formula	symmetry	theory	formation enthalpy [eV atom⁻¹]	measured
Ti3Mn2In	P4/mmm	r²SCAN	-0.17	-
NbPd₇	I4/mmm	r²SCAN	-0.29	-
V₅Ge₃C	P6₃/mcm	r²SCAN	-0.47	-
ThSn₂	Cmcm	r2SCAN+rVV10	-0.62	-
wurtzite HgTe	-	r2SCAN+rVV10	-0.15	HgTe (F-43m): formation enthalpy = -7.6 kcal/mol (298 K)
Pb2SnO4	P42/mbc	HSE	-1.35	-
LaAl₄	I4/mmm	r²SCAN	-0.38	LaAl4 (β'): formation enthalpy = -176 kJ/mol
MgRh2S4	Fd-3m	r²SCAN	-0.90	-
TiO₂-II	Pbcn	r2SCANh	-3.36	TiO2 (phase not stated): formation enthalpy = -944.7 kJ/mol, or -3.264 eV/atom (298 K)
Y₃Pd₂In₃	P6̄2m	r²SCAN	-0.82	-
Y₃Mg₂Ru	P4/mmm	optB86b-vdW	-0.21	-
Y5Au2	C2/c	r²SCAN	-0.58	-
ScInS₃	R3c	r2SCAN+rVV10	-1.45	-
Sc₄Mg₃Al	P4/mmm	r²SCAN	-0.15	-
Mg₂Rh₃P	P4₁32	r²SCAN	-0.72	-
spinel Ni₂CoO₄	Fd3̄m	r²SCAN	-1.23	-
SrAg₃F₆	P2₁/c	r²SCAN	-2.06	-
Ba₂LuSbO₆	Fm3̄m	r2SCAN0	-2.98	-
Ni₃C	R3̄c	GGA-PBEsol	0.01	Ni3C (hexagonal, R-3c): formation enthalpy = 36 kJ/mol (298 K)
Al2SbP	I-42d	r2SCAN+rVV10	-0.44	-
Ba3Pd4Tl4	Immm	r²SCAN	-0.54	-
Sc₅Mg₄	I4/mmm	GGA-PBEsol	0.01	-
Cd2SbBr	I-42d	r²SCAN	-0.42	-
HfCuAu	I4mm	r²SCAN	-0.37	-
LuTiTaO6	P21/c	HSE	-3.30	-
half-Heusler MgAuSn	-	r²SCAN	-0.47	-
Mg₃₀CdZnO₃₂	P4/mmm	HSE	-2.69	-
Al₆C₃N₂	R3̄m	r²SCAN	-0.63	-
Ti₄ZnN₂	Cmcm	r²SCAN	-1.28	-
W₂CoB₂	Immm	r²SCAN	-0.42	-
scheelite-type YAsO₄	-	r2SCAN+rVV10	-2.68	-
BaTh₂S₅	P2₁/c	r2SCAN+rVV10	-2.42	-